{"compound": "cassiterite (tin dioxide)", "system": "Tc_Sn defect, total magnetic moment 1 μB for q = +2 and 2 μB for q = +1", "method": "HSE06", "remark": "such energies were too low in their lab check", "vertical emission energy if radiative (electron capture at charge +2) [eV]": 1.23, "vertical photoionization energy (electron release from charge +1) [eV]": 2.79, "vertical emission energy if radiative (hole capture at charge +1) [eV]": 0.08, "vertical photoionization energy (hole release from charge +2) [eV]": 1.63}
{"compound": "NO on the (0001) surface of ruthenium precovered with 9.8 CO species per nm²", "system": "supercell area of 1.02 nm²", "method": "rev-vdW-DF2", "shortest bond from adsorbate N to surface Ru [Å]": 2.06, "N-O bond length within the adsorbate [Å]": 1.21}
{"compound": "amorphous 3:1:1 indium-gallium-zinc oxide", "system": "O atom (bonded to 3 In; 3.71 Å from the defect) at interstitial H (charge -1; as a hydroxyl; nearest metals Zn at 2.4 Å, Zn at 2.7 Å, In at 2.7 Å, In at 2.9 Å and In at 2.9 Å)", "method": "LAK on r2SCAN geometries", "remark": "such values missed their lab check; a learned potential made the glass; metals trap two of the electrons, and in HSE06 such forms are almost never as stable as charge +1; includes a lasting rearrangement of the glass", "quadrupole coupling C_Q of ¹⁷O [MHz]": 5.72}
{"compound": "YAG (YAG)", "space_group": "Ia-3d", "system": "Re_Y defect", "method": "G0W0@r2SCAN + r2SCAN relaxation energies", "remark": "spin-orbit coupling matters here, and is left out; less sure for a partly filled d or f shell; a charge may not be stable; an unsure finite-size correction; the carriers may be the host's own; the host's gap may be too narrow; not converged with the cell's size; not checked against measurements", "transition level above valence band (+4/+3) [eV]": 0.23}
{"compound": "α-AlF3(01-12) with one added AlF3 unit", "system": "reaction Al* + F* + Htfac(g) → Al(tfac)* + HF(g) (tfac = trifluoroacetylacetonate) at the added Al atom (originally bonded to 5 F), 1.92 nm² cell", "method": "HSE06-D3(BJ)//r2SCAN+rVV10", "remark": "not checked against measurements; a state may be metastable", "reaction energy of the ligand's uptake [eV]": -0.42}
{"compound": "gas-phase dissociative ionization e⁻ + YH(tBu)2 → YH(tBu)⁺ + tBu + 2 e⁻", "method": "r2SCAN-D4//ωB97X-D3(BJ)", "remark": "not checked against measurements", "thermochemical threshold energy at 0 K [eV]": 7.65}
{"compound": "clean 4H-SiC(11-20) surface", "system": "In atom (in CH3In; bonded to C, and to C and Si of the surface) of reacted InMe3 (split into CH3In (on C and Si), CH3 (on Si) and CH3 (on C)), 0.93 nm⁻² coverage", "method": "PBEsol ΔSCF on r2SCAN+rVV10 geometries", "remark": "not checked against measurements; other products may be lower", "core-level In 3d5/2 binding-energy shift (relative to In bonded to 3 C in gaseous InMe3) [eV]": -1.04}
{"compound": "Co replacing Ni at the coincidence heterointerface of NiAl(110) and the Si-terminated (111) face of 3C-SiC", "system": "one solute per 1.16 nm² of interface, lattice-matched at 10:14 surface cells with a 10.9° twist, mismatch strain of 1.4% and -0.6% taken up by SiC", "method": "r²SCAN", "remark": "this method missed its lab check; an idealized interface, with no sites tried inside the SiC; includes a transfer of charge that parted faces wouldn't have", "Rice-Wang change in the work of separation per solute atom (negative if embrittling) (solute on the SiC fracture surface) [eV]": 1.44, "change in the work of separation per area (solute on the SiC fracture surface) [J/m²]": 0.20}
{"compound": "gallium vacancy near the interface of HfO2 with the (110) surface of GaAs", "system": "3.3 Å into GaAs from interface 2, lower (110) face of GaAs against HfO2, site bonded to 4 As", "method": "r²SCAN", "remark": "one site in one model; one charge is only metastable; the defect moves or rebonds away from this site; includes a wider rearrangement of the stack; not converged with the cell's size; the same calculation in HSE06 missed its lab check", "transition level above valence band of GaAs (+2/+1) [eV]": -0.41}
{"compound": "SiH3(NiPr2) on the bare GaN(10-10) surface", "system": "coverage 1.01 per nm², reacted: split into SiC6H16N (on Ga and N) and H (on Ga), 1 Si-H bond opened", "method": "HSE06-D3//r2SCAN+rVV10", "remark": "not checked against measurements; other products may be lower", "reactive adsorption energy from the gas (negative if exothermic) [eV]": -3.48}
{"compound": "a-GeS2", "system": "reaction Ge-S + NH3 → Ge-NH2 + H-S of one molecule with one Ge-S bond, for one representative 2.22 Å Ge–S bond, attacked Ge coordinated by 4 S, leaving S by 2 Ge, Ge–S–Ge angle 100°", "method": "rev-vdW-DF2 on r2SCAN+rVV10 geometries", "remark": "not checked against measurements; a learned potential made the glass; other bonds change too", "energy of the molecule beside the bond before it reacts (relative to the free gas and the empty glass) [eV]": -0.02}
{"compound": "the reaction MoO2Cl2* + Al* → MoO2Cl* + AlCl* on Mo(321) precovered with 5.4 Al per nm²", "system": "1.11 nm² cell", "method": "RPBE//rev-vdW-DF2", "remark": "it may split as it lands", "activation barrier from the separately adsorbed reactants [eV]": 0.37}
{"compound": "O-doped AlSb (F-43m, 5.4×10²⁰ cm⁻³, 3.12% of Sb sites substituted)", "system": "neutral dopants repeated periodically, r2SCAN-rVV10 lattice constants of the undoped host, site symmetry 3m, SOC neglected", "method": "HSE06 on r2SCAN geometries", "remark": "not checked against measurements", "calculated mean energy of the lowest majority-spin impurity band in the gap (above the valence band edge) [eV]": 0.42, "calculated bottom of the lowest majority-spin impurity band in the gap (above the valence band edge) [eV]": 0.17, "calculated top of the lowest majority-spin impurity band in the gap (above the valence band edge) [eV]": 0.48, "filling of the lowest majority-spin impurity band in the gap [%]": 100, "share on O of the lowest majority-spin impurity band in the gap [%]": 6, "share on O's neighbors of the lowest majority-spin impurity band in the gap [%]": 25}
{"compound": "perovskite cell of 8 SrZrO3 units with co-substitution of 1 Sr by La and 1 O by N", "system": "lowest-energy configuration found, zero stress, space group Pm, pseudocubic axes a ≤ b ≤ c, single-domain response at 0 K and constant strain", "method": "LDA", "remark": "the same calculation in r2SCAN+rVV10 missed its lab check; the cell is polar, so this may be a frozen ferroelectric's response", "lowest principal static permittivity": 32.9, "middle principal static permittivity": 34.9, "highest principal static permittivity": 37.8}
{"compound": "amorphous In-Zn oxide (In:Zn = 1:1)", "system": "In atom (neighbours O at 2.12, 2.43 and 2.45 Å; H at 1.76 Å; nearest metal Zn at 3.09 Å; 1.69 Å from the defect) with the most spin in its sphere at an O vacancy with one H 2.7 Å away (charge 0; as H on metal; the missing O was bonded to 2 In and 1 Zn; the metals nearest to the vacant site are In at 1.7 Å, Zn at 2.1 Å, In at 2.2 Å, In at 3.1 Å and Zn at 3.7 Å)", "method": "r²SCAN", "remark": "not checked against measurements; a learned potential made the glass; this method's Ga and In couplings were 30 to 70% too small in two measured radicals; the isotropic part lacks core polarization; this form is never the stable one in HSE06", "isotropic ¹¹⁵In hyperfine coupling [MHz]": 2146, "principal ¹¹⁵In hyperfine value (smallest in size) [MHz]": 2015, "principal ¹¹⁵In hyperfine value (middle in size) [MHz]": 2020, "principal ¹¹⁵In hyperfine value (largest in size) [MHz]": 2402}
{"compound": "Al2SbAs", "space_group": "P-4m2", "system": "Cl_As defect, alloy with an ordered atomic arrangement", "method": "r2SCAN+rVV10 with HSE06 band edges", "remark": "spin-orbit coupling matters here, and is left out", "transition level above valence band (+2/0) [eV]": 0.73, "transition level below conduction band (+2/0) [eV]": 0.60}
{"compound": "β-Si3N4(0001) surface terminated with 6.0 NH2 and 6.0 NH per nm²", "system": "band of the bend of CH bonded to two C and Ru (mixed with the C-C stretch of CH bonded to two C and Ru; the highest in wavenumber of 4 such; 2 modes per cell) at the reacting site after the step N-H* + RuCp2 → N-Ru(C5H5)* + CpH, 1.5 nm² surface cell", "method": "r2SCAN+rVV10", "remark": "such values missed their lab check in r2SCAN+rVV10; the product may have lower forms", "harmonic wavenumber (intensity-weighted mean) [cm-1]": 1423, "harmonic wavenumber with D in place of H [cm-1]": 1300}
{"compound": "GaAlAs2 (P-4m2) with Zn on 6.25% of the Ga sites (6.8×10²⁰ cm⁻³)", "system": "ordered alloy, periodic array of neutral dopants, at the undoped r2SCAN lattice, no spin-orbit coupling", "method": "TASK on r2SCAN geometries", "remark": "not checked against measurements", "energy of the conduction valley at Γ relative to the band edge (undoped host) [eV]": 0.160, "change on doping in the energy of the conduction valley at Γ relative to the band edge [eV]": 0.019, "energy of the conduction valley at 0.94 of the way from Γ to M relative to the band edge (undoped host) [eV]": 0.352, "change on doping in the energy of the conduction valley at 0.94 of the way from Γ to M relative to the band edge [eV]": -0.002}
{"compound": "α-cristobalite SiO2(101) surface with 4.9 single silanol groups/nm²", "system": "reaction O-Ge(OEt)3* + H2O → O-Ge(OH)(OEt)2* + EtOH (co-reactant's ligand exchange; following O-H* + Ge(OEt)4 → O-Ge(OEt)3* + EtOH; the grafted Ge is bonded to one O of the surface), cell area 1.63 nm²", "method": "HSE06-D3(BJ)//r2SCAN+rVV10", "remark": "not checked against measurements", "adsorption energy before reaction (negative if bound) [eV]": -0.75, "reaction energy (from the separated reactants to the separated products) [eV]": 0.33, "reaction energy (from the separated reactants to the separated products, at the best site found) [eV]": 0.15, "reaction energy (from the separated reactants to the adsorbed products, before desorption) [eV]": -0.51, "desorption energy of the gaseous product [eV]": 0.83}
{"compound": "an extra In atom in amorphous Zn2SiO4", "system": "charge +3, Fermi level at mid-gap, mean over cells' lowest sites", "method": "r²SCAN", "remark": "not checked against measurements; a learned potential made the glass", "solution energy (against bulk In) [eV]": -0.98, "solution energy (against a free In atom) [eV]": -3.38}
{"compound": "HZO (HfZrO4)", "space_group": "Pc", "system": "C_O-Y_Hf, polar orthorhombic phase, Hf and Zr in alternate (001) planes, charge 0, spin 1/2, on the O site with 2 Hf and 2 Zr at a mean 2.19 Å, about C1 symmetry, nucleus: O with 2 Zr at 1.99 to 2.15 Å and 1 Y at 2.25 Å, 2.62 Å from the atom with the most spin", "method": "HSE06", "remark": "this charge is never the stable one; the sign means little, as η is near 1", "quadrupole coupling eQVzz/h of ¹⁷O [MHz]": 1.11, "field-gradient asymmetry η": 0.99}
{"compound": "reaction 2 Mo((CH3)3CN)2(N(CH3)2)2(g) + 29/2 (CH3)2NNH2(g) → Mo2N(s) + 36 CH2NH(g) + 17 CH4(g)", "method": "rev-vdW-DF2", "remark": "this method missed its lab check, putting depositions too far uphill", "electronic reaction energy [eV]": 16.10, "reaction free energy with each gas at 1 bar (200 °C) [eV]": -15.53, "reaction free energy with each gas at 1 bar (300 °C) [eV]": -21.32, "reaction free energy with each gas at 1 bar (400 °C) [eV]": -27.03}
{"compound": "unsupported 6-cation-layer (010) slab cleaved from ferroelectric o-ZrO2 (Pca21)", "system": "polar axis c, 2×1 cell, bare, doped with 2 N for O and 1 O vacancy per 54 Å² cell, dopants in the second cation layer", "method": "one-shot HSE06 on r2SCAN+rVV10 orbitals and geometries", "remark": "not checked against measurements; the doped film is only metastable", "solution energy (taking up NH3 and giving off H2O) [eV per N]": 2.418}
{"compound": "amorphous InGaZnO4", "system": "reaction Zn-O + NH3 → Zn-NH2 + H-O of one molecule with one Zn-O bond, at one 2.01 Å bond picked as typical, with the attacked Zn bonded to 4 O, and the leaving O to 2 Zn and 2 In at angles of 107°, 118° and 127° to the bond", "method": "r2SCAN+rVV10", "remark": "this method missed its lab check on reaction energies; a learned potential made the glass; other bonds change too; the search is unsure in glasses with a metal; the molecule falls apart with next to no barrier", "reaction energy (from the free gas and the empty glass, negative if favourable) [eV]": 1.34}